First-principles data

crystal & symmetry & case & theory & remark & work function Φ [eV] \\
\hline
Ir$_3$Rh & - & (0001)-oriented film, ≈11 Å thick, Ir → Zn substitution at the outermost Ir sites & DFT (PBEsol) & - & 4.81 \\
Zr3MoC2N2 & Cm & (010) surface, 6.4 Å film & r²SCAN+SOC & - & 3.09 \\
BaPd$_2$Al (1 0 0) surface & Pmmn & 8.6 Å thick layer & v2-sregTM & - & 3.10 \\
Sr$_3$Al$_2$Ge$_2$ (0 1 0) surface & Immm & 12.0 Å thick layer & DFT (PBEsol) & - & 3.35 \\
Hf$_3$PtS$_4$Te$_4$ & P2/m & nanosheet, 1L & DFT-LDA & doubtful & 5.13 \\
Ti$_5$Si (1 0 0) surface & Cmmm & 7.8 Å thick layer & r²SCAN+rVV10 & - & 3.97 \\
SnCoGe (1 1 0) surface & F-43m & 18.7 Å thick layer & HSE06 hybrid DFT & - & 4.61 \\
TiV$_2$Se$_6$ & C2/m & nanosheet, 1L & r²SCAN+D3(BJ) & - & 5.53 \\
TaNb$_{11}$ & - & (001)-oriented film, around 15 Å in thickness & DFT (PBEsol) & - & 3.66 \\
SrPt$_2$InSb (0 1 0) surface & P2$_1$/m & 4.5 Å thick layer & r2SCAN meta-GGA & doubtful & 3.16 \\
La$_3$FeAu (0 1 0) surface & C2/m & 5.7 Å thick layer & HSE06 hybrid DFT & doubtful & 2.53 \\
Sc$_6$Au$_5$Ag & - & (010)-oriented film, roughly 7 Å in thickness, corresponding to a {110} face of the cubic parent & mBEEF & - & 3.66 \\
Fe$_2$Co$_3$ (0001) surface & R-3m & 12.1 Å thick layer & DFT-LDA & - & 4.69 \\
HfNi2Si2 & P4/nmm & (100) surface, 7.4 Å film & HISS & - & 4.45 \\
BaAu$_2$InSn & - & (100)-oriented film, ≈9 Å thick, Au → Ag substitution at the outermost Au sites & DFT (PBEsol) & - & 3.81 \\
Zr3NbBi & C2/m & (001) surface, 11.0 Å film & r²SCAN+SOC & - & 4.06 \\